Simulation summary

We ran r²SCAN on Nb2Ag in I4/mmm and found that its density of states within about 0.2 eV of the Fermi level is 0.658 states/eV per atom, its Drude plasma energy (mean over directions) is 5.977 eV, its Drude plasma energy (in the basal plane) is 6.402 eV, its Drude plasma energy (along c) is 5.021 eV, its resistivity times mean free path, ρλ (mean over directions) is 9.091 10⁻¹⁶ Ω m² and its resistivity times mean free path, ρλ (in the basal plane) is 7.698 10⁻¹⁶ Ω m². When Ca2ZnY in P4mm is calculated with HISS+SOC, the density of states within about 0.2 eV of the Fermi level is 0.881 states/eV per atom and the mean Fermi velocity is 2.891 10⁵ m/s. We ran r²SCAN on Zr3PdAl3Ge2 in P-62m and found that its density of states within about 0.2 eV of the Fermi level is 0.681 states/eV per atom. We ran HISS on MnPt5 in Cmmm (ε_biax = -2% in the (010) plane) and found that its density of states within about 0.2 eV of the Fermi level is 0.338 states/eV per atom, its spin polarisation near the Fermi level is -2.95 %, its largest spin moment on one atom is 4.404 μB, its energy relative to the unstrained cell is 10.62 meV/atom and its mean in-plane stress, positive in tension is -6.290 GPa. When WNbMo3 in R3m is calculated with vdW-DF-cx, the density of states within about 0.2 eV of the Fermi level is 0.443 states/eV per atom. When Hf2Nb2Al3 in P6/mmm (same cell size and shape as Hf2Zr2Al3) is calculated with LDA, the density of states within about 0.2 eV of the Fermi level is 0.859 states/eV per atom. When NbMnRuIr in F-43m is calculated with PBEsol, the density of states within about 0.2 eV of the Fermi level is 0.400 states/eV per atom, the mean Fermi velocity is 4.171 10⁵ m/s, the spin polarisation near the Fermi level is 30.48 %, the shear modulus (Hill average) is 95.14 GPa, the Young's modulus (Hill average) is 252.8 GPa and the elastic constant C11 is 323.4 GPa. We ran r²SCAN on ordered Ba0.5Ca0.5 in Pmmn and found that its density of states within about 0.2 eV of the Fermi level is 1.246 states/eV per atom, its mean Fermi velocity is 2.416 10⁵ m/s, its Drude plasma energy (mean over directions) is 1.940 eV and its resistivity times mean free path, ρλ (mean over directions) is 39.19 10⁻¹⁶ Ω m². We ran LDA on ScCoFeGe2 in I-4m2 (ε_biax = -2.25% in the (001) plane) and found that its density of states within about 0.2 eV of the Fermi level is 0.765 states/eV per atom, its energy relative to the unstrained cell is 11.11 meV/atom and its mean in-plane stress, positive in tension is -5.082 GPa. When V2MoPd in P4/nmm is calculated with HSE06, the density of states within about 0.2 eV of the Fermi level is 0.456 states/eV per atom. We ran GFN1-xTB (tight binding) on WC-type ZrS in P-6m2 and found that its density of states within about 0.2 eV of the Fermi level is 1.412 states/eV per atom and its mean Fermi velocity is 0.631 10⁵ m/s. We ran MVS on FeSi in Pm-3m and found that its density of states within about 0.2 eV of the Fermi level is 0.401 states/eV per atom and its mean Fermi velocity is 1.777 10⁵ m/s. We ran optB88-vdW on Nb2CuC in R-3m (same cell size and shape as Nb2AuC) and found that its density of states within about 0.2 eV of the Fermi level is 0.637 states/eV per atom and its mean Fermi velocity is 3.676 10⁵ m/s. We ran TM on ordered Al0.5In0.5S in R-3m and found that its density of states within about 0.2 eV of the Fermi level is 0.098 states/eV per atom. When TiNiPtAl in F-43m (8 GPa) is calculated with PBEsol, the density of states within about 0.2 eV of the Fermi level is 0.821 states/eV per atom and the mean Fermi velocity is 2.962 10⁵ m/s. When Ti2SSe3 in Pm (+3% uniaxial strain along [100], other dimensions held) is calculated with HSE06+D3(BJ), the density of states within about 0.2 eV of the Fermi level is 0.106 states/eV per atom, the energy relative to the unstrained cell is 3.106 meV/atom and the uniaxial stress, positive in tension is 1.526 GPa.